Calculated properties

Bi₂FeAlO₆ (R3, No. 146) (ε_biax = +3% in the (0001) plane, all other strains zero) was studied in vdW-DF-cx (remark: not the ground state), where its electron band mass equals 3.60 m₀.

InScO₃ (R32, No. 155) (shear strain of +2.25% between the [1-100] and [0001] directions) was studied in DFT-PBEsol, where its electron band mass equals 0.34 m₀.

MgZnO₂ (Cm, No. 8) was studied in DFT-PBEsol, where its electron band mass equals 0.26 m₀.

NaAuRe₂O₈ (I-4, No. 82) was studied in PBEsol+U, where its electron band mass equals 0.71 m₀.